SrMgGe (space group Pnma) was studied in HSE06, where its calculated band gap equals 0.39 eV.
Within r2SCAN+rVV10, CaNb2Se4 (space group Pbcm) is found to have a calculated band gap of 0.68 eV.
Within r2SCAN+rVV10, NaLiSiB3 (space group R-3m) is found to have a calculated band gap of 1.05 eV.
Within HSE06, Zn2ZrTiN4 (space group Pc) is found to have a calculated band gap of 2.97 eV.
Within G0W0 with spin-orbit coupling, LiCa3AlAs2S2 (space group P21/c) is found to have a calculated band gap of 2.70 eV.
Ca3CdO4 (space group I4/mmm) was studied in DD-r2SCANH with spin-orbit coupling, where its calculated band gap equals 4.36 eV.
Within r2SCAN+rVV10, W3TeS5 (space group C2/m) is found to have a calculated band gap of 0.83 eV.
Rb8WP4 (space group Fd-3m) was studied in HSE06, where its calculated band gap equals 0.00 eV.
Within r2SCAN+D4, SbO2(OH)·H2O (space group Pc) is found to have a calculated band gap of 3.10 eV.
MgSe (space group Pnma) (no spin) was studied in r2SCAN+rVV10, where its calculated band gap equals 2.31 eV. In experiments on MgSe (zincblende, F-43m), the band gap is 4.0 eV.
Within HSE06, La4Ac2CuW2O13Cl5 (space group P-1) is found to have a calculated band gap of 3.35 eV.
Within r2SCANh, Ti3Si5O16 (space group P1) is found to have a calculated band gap of 4.82 eV.